crystal & space group & case & theory & remark & result & experiment \\
\hline
TaPt12In3 & P4/mmm & Ge substituting for In (site 1 of 2), 1 in 6 & HSE & - & substitutional energy 0.53 eV & - \\
V$_2$MoMn (110) & No. 225 & 8.3 Å film & r²SCAN & - & DOS within ~0.2 eV of E$_F$ 0.852 states/eV per atom & - \\
LaRuSn$_3$ (100) & No. 107 & 4.7 Å film & LDA & doubtful & DOS within ~0.2 eV of E$_F$ 0.617 states/eV per atom & - \\
Ta$_2$WCu & - & (110)-oriented film, about 9 Å thick, with Rh for the outermost Cu & HISS & - & DOS within ~0.2 eV of E$_F$ 0.661 states/eV per atom & - \\
MnSb$_2$S$_4$ & No. 2 & - & HSEsol & not the ground state & calculated largest gap near E$_F$ 1.626 eV; calculated HOMO-LUMO energy gap ΔE$_{HL}$ 1.626 eV; maximum site-projected spin moment 4.531 μB & MnSb2S4 (phase not stated): band gap = 1.0 eV (600 to 750 K, thermal gap, electrical conductivity) \\
CdBr$_2$ & No. 186 & atomically thin sheet, 1 layer & HSE06+D3 & - & average nearest-neighbor distance 2.795 Å; separation of the outermost nuclei along the surface normal 3.123 Å; a-axis length 4.015 Å & - \\
Y$_3$Sc$_3$In$_2$N$_8$ & No. 6 & - & HSE & - & calculated largest gap near E$_F$ 1.589 eV; calculated HOMO-LUMO energy gap ΔE$_{HL}$ 1.589 eV & - \\
NiBi4 & P4/nbm & (100) surface, 9.7 Å film & LDA & - & work function Φ 3.76 eV & - \\
LaRh$_2$NiGa$_4$ & No. 166 & - & BEEF-vdW & - & DOS within ~0.2 eV of E$_F$ 0.493 states/eV per atom & - \\
ordered PbS$_{0.75}$Se$_{0.25}$ (100) & No. 59 & 10.5 Å film & r²SCAN & - & calculated minimum vertical band gap 0.252 eV & - \\
Y$_2$Se$_3$ (10$\bar{1}$1) & No. 167 & 5.9 Å film & MS0 & - & electron affinity 3.49 eV & - \\
LaGa3 & C2/m & - & LDA & doubtful: it includes the strain energy of another functional's geometry & ΔE$_f$ -0.63 eV atom⁻¹ & - \\